Simulation summary

transition-state theory on r2SCAN+rVV10 predicts that dicarbonyl(cyclopentadienyl)cobalt adsorbed on a full inhibitor layer of acetylacetone (enol) (bound by Hacac → C5H7O2* + ½ H2; 2.7 per nm²), less one molecule per cell, on bare cobalt(0001) (1.47 nm² cell) (remark: not checked against measurements; with estimated vibrations) has an Arrhenius activation energy for molecular desorption (250 °C) of 2.30 eV, a log10(ν_des / s⁻¹) for desorption of the intact molecule at 250 °C of 18.7, a log10 of the rate coefficient for molecular desorption in s⁻¹ at 150 °C of -8.8, a log10 of the rate coefficient for molecular desorption in s⁻¹ at 250 °C of -3.5 and a log10 of the rate coefficient for molecular desorption in s⁻¹ at 350 °C of 0.0.
r2SCAN+rVV10 predicts that methoxo(methyl)bis(methylcyclopentadienyl)hafnium adsorbed on a full inhibitor layer of ethanol (bound by EtOH + OH* → C2H5O* + H2O; 5.9 per nm²), less one molecule per cell, on a-HfO2 with an OH site density of 6.7 sites/nm² (1.19 nm² cell) (remark: one patch of a glass that a learned potential made) has a shortest distance from the molecule's H to the surface's Hf of 2.69 angstrom, a height of the precursor Hf atom above the topmost heavy atom of the undisturbed layer of 0.3 angstrom and a Bader net charge of the adsorbate of 0.00 e.
transition-state theory on HSE06-D3(BJ)//r2SCAN+rVV10 predicts that the reaction MoOF3* + H2 → MoHF3(OH)* on a-WO3 (4.1 OH nm⁻²), modelling the native oxide of tungsten, bearing the surface product of O-H* + MoOF4 → O-MoOF3* + HF (1.46 nm² cell, gas at 10 Pa) (remark: not checked against measurements; from a constrained structure, not a true saddle; one patch of a glass that a learned potential made; the precursor's own reaction is doubtful; with estimated vibrations) has a log10 of the first-order rate constant for reaction of the adsorbed species, in s⁻¹, at 250 °C of -10.4.
optB88-vdW//r2SCAN+rVV10 gives the reaction Ru(tmm)(CO)3 → Ru(tmm)(CO)2* + CO (Ru(tmm)(CO)3 = tricarbonyl(trimethylenemethane)ruthenium) at a full inhibitor layer of 3-hexyne (bound by hexyne + H* → C6H11*; 3.1 per nm²) on TiN(111) with θ(O) = 1 at the next N sites and θ(H) = 1/3 on top of the O (1.62 nm² cell) (remark: not checked against measurements; from a constrained structure, not a true saddle) an E_TS relative to the separated reactants of 5.27 eV, an energy barrier with respect to the adsorbed state of 5.81 eV and an inhibitor-induced shift in transition-state energy (inhibited minus uninhibited surface, each at its best site) of 4.36 eV.
rev-vdW-DF2//r2SCAN+rVV10 gives a full inhibitor layer of (dimethylamino)dimethyl(3,3,3-trifluoropropyl)silane (bound by SiMe2(C2H4CF3)(NMe2) → SiC6H13NF3* + CH3*) on bare W(110) (1.48 nm² cell, 1.3 molecules per nm²) (remark: r2SCAN+rVV10 missed its lab check on layers' densities and losses; this form may be reached only by further steps) an average energy change of the reaction per molecule of -2.46 eV.
transition-state theory on HSE06-D3(BJ)//r2SCAN+rVV10 gives dicarbonyl(methylcyclopentadienyl)(nitrosyl)molybdenum adsorbed on a full inhibitor layer of bis(dimethylamino)dimethylsilane (bound by SiMe2(NMe2)2 + H* → SiC4H12N* + C2H7N; 2.1 per nm²), less one molecule per cell, on a-SiO2 with an OH site density of 4.1 sites/nm² (1.45 nm² cell) (remark: not checked against measurements; one patch of a glass that a learned potential made; the reference layer relaxed to a lower form; the slab has a lower form; with estimated vibrations) an Arrhenius activation energy for molecular desorption (250 °C) of 0.74 eV, a log10 of the rate coefficient for molecular desorption in s⁻¹ at 150 °C of 9.1, a log10 of the rate coefficient for molecular desorption in s⁻¹ at 250 °C of 10.8 and a log10 of the rate coefficient for molecular desorption in s⁻¹ at 350 °C of 11.9.
transition-state theory on optB88-vdW//r2SCAN+rVV10 gives the reaction Ru(dmpd)2 → C14H21Ru* + H* (by C-H scission; Ru(dmpd)2 = bis(2,4-dimethylpentadienyl)ruthenium) at a full inhibitor layer of aniline (bound by aniline → C6H6N* + ½ H2; 5.4 per nm²) on bare copper(111) (1.48 nm² cell, gas at 10 Pa) (remark: not checked against measurements; a surface atom is drawn up, over an unknown barrier; from a constrained structure, not a true saddle; the final products' energy is unknown; with estimated vibrations) a log10 of the net rate per site in s⁻¹ at 150 °C, for this reaction in the absence of competing ones of -32.4, a log10 of the net rate per site in s⁻¹ at 250 °C, for this reaction in the absence of competing ones of -26.4 and a log10 of the net rate per site in s⁻¹ at 350 °C, for this reaction in the absence of competing ones of -22.2.
transition-state theory on rev-vdW-DF2//r2SCAN+rVV10 predicts that bis(acetylacetonato)dicarbonylruthenium adsorbed on a full inhibitor layer of bis(dimethylamino)dimethylsilane (bound by SiMe2(NMe2)2 → SiC6H17N2* + ½ H2; 1.9 per nm²), less one molecule per cell, on bare ruthenium(0001) (1.57 nm² cell) (remark: not checked against measurements; with estimated vibrations) has an Arrhenius activation energy for molecular desorption (250 °C) of 2.15 eV, a log10 of the rate coefficient for molecular desorption in s⁻¹ at 150 °C of -5.2, a log10 of the rate coefficient for molecular desorption in s⁻¹ at 250 °C of -0.3 and a log10 of the rate coefficient for molecular desorption in s⁻¹ at 350 °C of 3.0.